1. bare (010) surface of NiSi (space group Pnma, b < a and b < c), Br atom (in Br3Si; bonded to Si; one of 2 alike) of reacted SiBr4 (split into Br3Si (on Ni and Si) and Br (on Si)), coverage 0.89 per nm²: r²SCAN on r²SCAN+rVV10 geometries (remark: the thin slab distorts; the surface is metastable, as it has a lower form; other products may be lower) ground-state Bader charge of Br -0.65 e, atoms-in-molecules (AIM) charge on Br with the core vacancy present and its charge counted -0.01 e, screening electrons gained by the adsorbate with the core hole (Bader count, which overstates charge transfer) 0.60, range (max − min) of Br 3d5/2 shifts over like atoms in the initial-state approximation 0.09 eV
2. Rh(111) (clean surface), Br atom (bonded to H, and to Rh of the surface) of intact adsorbed HBr, coverage 1.01 per nm²: r²SCAN on r²SCAN+rVV10 geometries (remark: at best metastable, as a reacted form is lower) ground-state Bader charge of Br -0.07 e, atoms-in-molecules (AIM) charge on Br with the core vacancy present and its charge counted 0.23 e, screening electrons gained by the adsorbate with the core hole (Bader count, which overstates charge transfer) 0.65